{"formula": "AuSbAs", "sg": "P213", "xc": "r²SCAN", "Au–As nearest-neighbor distance [angstrom]": 2.65, "Sb–As nearest-neighbor distance [angstrom]": 2.67}
{"formula": "Rh2CuZn", "sg": "C2/m", "xc": "r²SCAN", "Rh–Cu nearest-neighbor distance [angstrom]": 2.60, "Rh–Zn nearest-neighbor distance [angstrom]": 2.60}
{"formula": "Li4Sn3V5O16", "sg": "P1", "xc": "r2SCAN+U", "Li–O nearest-neighbor distance [angstrom]": 1.75, "V–O nearest-neighbor distance [angstrom]": 1.81, "Sn–O nearest-neighbor distance [angstrom]": 2.02}
{"formula": "Sr4Pt2Bi5", "sg": "P2/m", "xc": "r2SCAN+rVV10", "Pt–Pt nearest-neighbor distance [angstrom]": 2.68, "Pt–Bi nearest-neighbor distance [angstrom]": 2.73, "Bi–Bi nearest-neighbor distance [angstrom]": 3.15, "Sr–Pt nearest-neighbor distance [angstrom]": 3.28}
{"formula": "UH2I3", "sg": "C2/m", "xc": "r2SCAN+rVV10", "H–H nearest-neighbor distance [angstrom]": 0.75, "U–I nearest-neighbor distance [angstrom]": 3.14}
{"formula": "Ag3Au12In", "sg": "P-6m2", "xc": "r²SCAN", "Ag–Au nearest-neighbor distance [angstrom]": 2.90, "Au–Au nearest-neighbor distance [angstrom]": 2.90, "Au–In nearest-neighbor distance [angstrom]": 2.90}
{"formula": "Ca2Pd6BSb", "sg": "R-3m", "xc": "r²SCAN", "Pd–B nearest-neighbor distance [angstrom]": 2.06, "Pd–Sb nearest-neighbor distance [angstrom]": 2.64, "Ca–Pd nearest-neighbor distance [angstrom]": 3.04}
{"formula": "Li7OF5", "sg": "Cmcm", "xc": "r²SCAN", "Li–O nearest-neighbor distance [angstrom]": 1.86, "Li–F nearest-neighbor distance [angstrom]": 1.87}
{"formula": "Al4Si", "sg": "I4/m", "xc": "r²SCAN", "Al–Si nearest-neighbor distance [angstrom]": 2.78}
{"formula": "ZnAl4S7", "sg": "Pmn21", "xc": "r2SCAN+rVV10", "Al–S nearest-neighbor distance [angstrom]": 2.18, "Zn–S nearest-neighbor distance [angstrom]": 2.23}
{"formula": "YMg3Co8", "sg": "R3m", "xc": "r²SCAN", "Co–Co nearest-neighbor distance [angstrom]": 2.41, "Mg–Co nearest-neighbor distance [angstrom]": 2.76, "Y–Co nearest-neighbor distance [angstrom]": 2.88}
{"formula": "CsAlPo2", "sg": "C2/c", "xc": "r2SCAN+rVV10", "Al–Po nearest-neighbor distance [angstrom]": 2.72, "Cs–Po nearest-neighbor distance [angstrom]": 4.00}
{"formula": "bismuth vanadium tetraoxide (BiVO4)", "sg": "C2", "xc": "r²SCAN", "V–O nearest-neighbor distance [angstrom]": 1.69, "Bi–O nearest-neighbor distance [angstrom]": 2.14}
{"formula": "PrAgPb", "sg": "P63mc", "xc": "r²SCAN", "Ag–Pb nearest-neighbor distance [angstrom]": 2.90, "Pr–Ag nearest-neighbor distance [angstrom]": 3.19}
{"formula": "SrZn2In2", "sg": "I4/mmm", "xc": "r²SCAN", "Zn–Zn nearest-neighbor distance [angstrom]": 2.46, "Zn–In nearest-neighbor distance [angstrom]": 2.81, "Sr–Zn nearest-neighbor distance [angstrom]": 3.41}
{"formula": "rubidium tetrathiotungstate (Rb2WS4)", "sg": "Pnma", "xc": "r2SCAN+rVV10", "W–S nearest-neighbor distance [angstrom]": 2.18, "Rb–S nearest-neighbor distance [angstrom]": 3.26}
{"formula": "K2CeAs2O6", "sg": "P-3m1", "xc": "r²SCAN", "As–O nearest-neighbor distance [angstrom]": 1.76, "Ce–O nearest-neighbor distance [angstrom]": 2.24, "K–O nearest-neighbor distance [angstrom]": 2.94}
{"formula": "Ca2CoIr3", "sg": "R-3m", "xc": "r²SCAN", "Co–Ir nearest-neighbor distance [angstrom]": 2.59, "Ca–Ir nearest-neighbor distance [angstrom]": 3.04}
{"formula": "LaNiPdGe2", "sg": "P4/nmm", "xc": "r²SCAN", "Ni–Ge nearest-neighbor distance [angstrom]": 2.39, "Pd–Ge nearest-neighbor distance [angstrom]": 2.56, "La–Ge nearest-neighbor distance [angstrom]": 3.19}
{"formula": "KTlCuBr4", "sg": "P-1", "xc": "r2SCAN+U+rVV10", "Cu–Br nearest-neighbor distance [angstrom]": 2.35, "K–Br nearest-neighbor distance [angstrom]": 3.21, "Tl–Br nearest-neighbor distance [angstrom]": 3.26}
{"formula": "Co(BrO4)2·6H2O", "sg": "P-3m1", "xc": "r2SCAN+rVV10", "H–O nearest-neighbor distance [angstrom]": 0.97, "Br–O nearest-neighbor distance [angstrom]": 1.62, "Co–O nearest-neighbor distance [angstrom]": 2.07}
{"formula": "Mg15Mn", "sg": "P-6m2", "xc": "r²SCAN", "Mg–Mn nearest-neighbor distance [angstrom]": 3.07, "Mg–Mg nearest-neighbor distance [angstrom]": 3.10}
{"formula": "KPbVO5", "sg": "C2/c", "xc": "r²SCAN", "V–O nearest-neighbor distance [angstrom]": 1.71, "Pb–O nearest-neighbor distance [angstrom]": 2.04, "K–O nearest-neighbor distance [angstrom]": 2.54}
{"formula": "FeRh6B3", "sg": "Cm", "xc": "r²SCAN", "Rh–B nearest-neighbor distance [angstrom]": 2.07, "Fe–B nearest-neighbor distance [angstrom]": 2.23}
{"formula": "Ba2Zn4In3Al", "sg": "P-4m2", "xc": "r²SCAN", "Zn–Al nearest-neighbor distance [angstrom]": 2.75, "Zn–In nearest-neighbor distance [angstrom]": 2.75, "Ba–In nearest-neighbor distance [angstrom]": 3.56}
{"formula": "Tl2PbSiTe4", "sg": "I-42m", "xc": "r2SCAN+rVV10", "Si–Te nearest-neighbor distance [angstrom]": 2.55, "Pb–Te nearest-neighbor distance [angstrom]": 3.13, "Tl–Te nearest-neighbor distance [angstrom]": 3.41}
{"formula": "CaCrAs2O7", "sg": "P21/c", "xc": "r2SCAN+U", "As–O nearest-neighbor distance [angstrom]": 1.66, "Cr–O nearest-neighbor distance [angstrom]": 2.02, "Ca–O nearest-neighbor distance [angstrom]": 2.31}
{"formula": "Ti2Nb4Ge5", "sg": "Ibam", "xc": "r²SCAN", "Nb–Ge nearest-neighbor distance [angstrom]": 2.58, "Ti–Ge nearest-neighbor distance [angstrom]": 2.59, "Ge–Ge nearest-neighbor distance [angstrom]": 2.60}
{"formula": "RbFeTeO6", "sg": "P312", "xc": "r2SCAN+U", "Fe–O nearest-neighbor distance [angstrom]": 1.87, "Te–O nearest-neighbor distance [angstrom]": 1.93, "Rb–O nearest-neighbor distance [angstrom]": 2.88}
{"formula": "Na3SrNp2S6", "sg": "C2/m", "xc": "r²SCAN", "Np–S nearest-neighbor distance [angstrom]": 2.69, "Na–S nearest-neighbor distance [angstrom]": 2.87, "Sr–S nearest-neighbor distance [angstrom]": 2.94}
{"formula": "Y4PtAu3", "sg": "Pmm2", "xc": "r²SCAN", "Y–Pt nearest-neighbor distance [angstrom]": 2.88, "Y–Au nearest-neighbor distance [angstrom]": 2.96}
{"formula": "SrSc2Ni9", "sg": "R-3m", "xc": "r²SCAN", "Ni–Ni nearest-neighbor distance [angstrom]": 2.39, "Sc–Ni nearest-neighbor distance [angstrom]": 2.79, "Sr–Ni nearest-neighbor distance [angstrom]": 2.83}